Calculated properties

compound; system; theory; remark; result
1L-MoSe2 on 1L-WSe2 (antiparallel, AbA CbC); notation starts at the bottom, capitals mark anions, common in-plane lattice imposed, charge added by symmetric dual gating, carriers thermalized at 300 K, structure kept fixed; LDA; not checked against measurements; "share of the carriers on layer 1 from the bottom with 0.3×10¹³ electrons per cm² 0.28; share of the carriers on layer 2 from the bottom with 0.3×10¹³ electrons per cm² 0.72; share of the carriers on layer 1 from the bottom with 1×10¹³ electrons per cm² 0.30; share of the carriers on layer 2 from the bottom with 1×10¹³ electrons per cm² 0.70; share of the carriers on layer 1 from the bottom with 3×10¹³ electrons per cm² 0.33; share of the carriers on layer 2 from the bottom with 3×10¹³ electrons per cm² 0.67"
a 4-layer stack of MoS2 in AbA BcB AbA BcB stacking; sites lettered from the bottom, anions in capitals, doped by two symmetric gates, carriers at 300 K, atoms held fixed; rev-vdW-DF2; not checked against measurements; "share of the carriers on layer 1 from the bottom with 0.3×10¹³ electrons per cm² 0.17; share of the carriers on layer 2 from the bottom with 0.3×10¹³ electrons per cm² 0.29; share of the carriers on layer 3 from the bottom with 0.3×10¹³ electrons per cm² 0.40; share of the carriers on layer 4 from the bottom with 0.3×10¹³ electrons per cm² 0.14; share of the carriers on layer 1 from the bottom with 1×10¹³ electrons per cm² 0.20; share of the carriers on layer 2 from the bottom with 1×10¹³ electrons per cm² 0.28"
4-monolayer-thick WSe2 film stacked AbA/BcB/AbA/BcB from bottom to top; registry given bottom first, anions in caps, symmetric dual-gate FET doping, electronic T = 300 K, frozen ions; rev-vdW-DF2; not checked against measurements; "share of the carriers on layer 1 from the bottom with 0.3×10¹³ electrons per cm² 0.17; share of the carriers on layer 2 from the bottom with 0.3×10¹³ electrons per cm² 0.30; share of the carriers on layer 3 from the bottom with 0.3×10¹³ electrons per cm² 0.39; share of the carriers on layer 4 from the bottom with 0.3×10¹³ electrons per cm² 0.15; share of the carriers on layer 1 from the bottom with 1×10¹³ electrons per cm² 0.19; share of the carriers on layer 2 from the bottom with 1×10¹³ electrons per cm² 0.29"
parallel bilayer GaS with AbbA BccB stacking; registry given bottom first, anions in caps, symmetric dual-gate FET doping, electronic T = 300 K, frozen ions; r2SCAN+rVV10; not checked against measurements; "share of the carriers on layer 1 from the bottom with 0.3×10¹³ electrons per cm² 0.49; share of the carriers on layer 2 from the bottom with 0.3×10¹³ electrons per cm² 0.51; share of the carriers on layer 1 from the bottom with 1×10¹³ electrons per cm² 0.49; share of the carriers on layer 2 from the bottom with 1×10¹³ electrons per cm² 0.51; share of the carriers on layer 1 from the bottom with 3×10¹³ electrons per cm² 0.49; share of the carriers on layer 2 from the bottom with 3×10¹³ electrons per cm² 0.51"
anti-aligned HfSe2 bilayer in the AbC AcB registry; registry given bottom first, anions in caps, symmetric dual-gate FET doping, electronic T = 300 K, frozen ions; LDA; not checked against measurements; "share of the carriers on layer 1 from the bottom with 0.3×10¹³ electrons per cm² 0.09; share of the carriers on layer 2 from the bottom with 0.3×10¹³ electrons per cm² 0.91; share of the carriers on layer 1 from the bottom with 1×10¹³ electrons per cm² 0.19; share of the carriers on layer 2 from the bottom with 1×10¹³ electrons per cm² 0.81; share of the carriers on layer 1 from the bottom with 3×10¹³ electrons per cm² 0.35; share of the carriers on layer 2 from the bottom with 3×10¹³ electrons per cm² 0.65"